compound & symmetry & lab value & theory & static dielectric constant \\
\hline
orthorhombic BaGe2 & Pnma & - & r²SCAN+rVV10 & 18.6 \\
NbO2(ClO2) & Pc & - & r²SCAN+rVV10 & 19.5 \\
tetragonal YBiO2Se & I4mm & - & r2SCAN & 40.4 \\
rhombohedral Li6TeO6 & R-3 & - & r²SCAN+rVV10 & 10.8 \\
orthorhombic KNaSe3 & Cmc21 & - & r²SCAN+rVV10 & 11.8 \\
rhombohedral LiRaCl3 & R-3c & - & PBEsol & 14.9 \\
triclinic NaBiTi2O6 & P1 & Bi0.5Na0.5TiO3 (alloy, perovskite, rhombohedral, R3c): static permittivity = 705 (ceramic, 298 K, at 100 kHz, 95% dense, LCR meter) & r2SCAN & 94.0 \\
K2MoO3Se & C2/m & - & r²SCAN+rVV10 & 6.7 \\
tetragonal Na2SnF6 & P42/mnm & - & r²SCAN+rVV10 & 4.4 \\
tetragonal ZrSiO4 & I41/amd & static permittivity = 12.5 (zircon) & r2SCAN & 12.4 \\
VO(AsO4) & P4/n & - & r²SCAN+rVV10 & 15.5 \\
rhombohedral Sb2Se2S & R-3m & - & r2SCAN & 120.6 \\
monoclinic Rb3LuF6 & C2/c & - & r2SCAN & 11.5 \\
triclinic Rb3TaO4 & P-1 & - & r²SCAN+rVV10 & 6.6 \\
Ho2MgTiO6 & P21 & - & r2SCAN & 45.6 \\
rhombohedral NaOCN & R3m & - & HSE06 & 4.5 \\
NaHgBS3 & P-6c2 & - & r²SCAN+rVV10 & 8.0 \\
KPaO3 & Pm-3m & - & r²SCAN+rVV10 & 18.4 \\
alpha-NaAlO2 & R-3m & - & r2SCAN & 8.0 \\
Na2TeO4 & Pbam & - & PBEsol & 10.0 \\
tetragonal SrAl2Te4 & I422 & - & r²SCAN+rVV10 & 10.9 \\
tetragonal KAg2PS4 & I-42m & - & r2SCAN & 9.4 \\
monoclinic VO2(ClO2) & Cc & - & r²SCAN+rVV10 & 9.3 \\
monoclinic Cs4Pb3F10 & Pc & - & r2SCAN & 12.5 \\